{"formula": "ZnO", "sg": "P63mc", "case": "C migration by the interstitial mechanism, wurtzite, charge +2", "xc": "HSE06 hybrid DFT", "(0 0 1) in-plane migration barrier [eV]": 1.29}
{"formula": "boron arsenide", "case": "calcium interstitial migration, zinc-blende, 2+ charge state", "xc": "RPA+ on HSE06's orbitals", "remark": "this method missed its lab check", "activation energy for 3D migration [eV]": 2.38}